Calculated properties

| crystal | symmetry | case | functional | remark | result |
|---|---|---|---|---|---|
| all-amorphous HfO₂-on-SiO₂ stack | - | Hf atom (bonded to 6 O at 2.00 to 2.32 Å; 0.0 Å from the defect's centre; 2.0 Å into the amorphous HfO2 from the interface) at a regular Hf atom (as a self-trapping site) (charge -2; 2.0 Å into the amorphous HfO2 from the interface) in a stack | r2SCAN ΔSCF on HSE06 geometries | atoms' shifts narrowly missed their lab check; one small model of the interface; includes a wider rearrangement of the stack; the frozen core made Hf's shifts 21% too large in test molecules | ΔBE(Hf 4f) vs. the interior mean of defect-free amorphous HfO₂ -1.86 eV |
| m-HfO₂ | - | defect pair of the O self-interstitial and Zr on the Hf site (Oᵢ–Zr(Hf)), charge -2, atom: Hf with 8 O at 2.05 to 2.36 Å, 2.1 Å from the defect | HSE06 ΔSCF on r2SCAN geometries | such values missed their lab check, which had only other elements; the frozen core may make Hf's shifts 10 to 20% too large | Hf 4f binding energy shift with respect to the pristine bulk -0.67 eV |
| all-amorphous HfO₂-on-Al₂O₃ stack | - | Hf atom (bonded to 6 O at 1.90 to 2.28 Å; 2.0 Å from the defect's centre; 0.4 Å into the amorphous HfO2 from the interface) at an O vacancy (charge +2; 0.5 Å into the amorphous Al2O3 from the interface) in a stack | r2SCAN ΔSCF on HSE06 geometries | atoms' shifts narrowly missed their lab check; one small model of the interface; includes a wider rearrangement of the stack; the frozen core made Hf's shifts 21% too large in test molecules | ΔBE(Hf 4f) vs. the interior mean of defect-free amorphous HfO₂ 0.62 eV |
| amorphous HfO2 between TiN(001) electrodes with 5.2 more O per nm² | - | Hf atom (bonded to 7 O at 2.04 to 2.27 Å; bonded to the added O; 3.2 Å into the amorphous HfO2 from the electrode's outer plane) at interstitial O (1.5 Å into the amorphous HfO2 from the electrode's outer plane) in a stack | PBEsol ΔSCF on r2SCAN geometries | atoms' shifts narrowly missed their lab check; one small model of the interface; the stack has a lower, rebuilt form; includes a wider rearrangement of the stack; atoms move off their sites; the shift's zero is unsure by a few tenths of an eV; the frozen core made Hf's shifts 21% too large in test molecules | Hf 4f binding energy minus its average over sites 3 to 5.5 Å from the metal in amorphous HfO₂ without the defect -0.29 eV; initial-state part of the Hf 4f XPS chemical shift, measured from the mean line position 3–5.5 Å away from the metal in amorphous HfO₂ with the defect absent -0.23 eV; final-state (screening) contribution to the Hf 4f binding-energy shift with respect to the mean peak position 3–5.5 Å from the metal in amorphous HfO₂ without the defect -0.06 eV |
| HfZrO₄ | Pc, #7 | S on the O site (S(O)), polar orthorhombic phase, Hf and Zr in alternate (001) planes, charge +2, on the O site with 2 Hf at 2.04 to 2.13 Å and 1 Zr at 2.17 Å, atom: Hf with 6 O at 1.97 to 2.20 Å and 1 S at 2.45 Å, 2.4 Å from the defect | HSE06 ΔSCF on r2SCAN geometries | such values missed their lab check, which had only other elements; the frozen core may make Hf's shifts 10 to 20% too large | Hf 4f binding energy shift with respect to the pristine bulk 0.12 eV |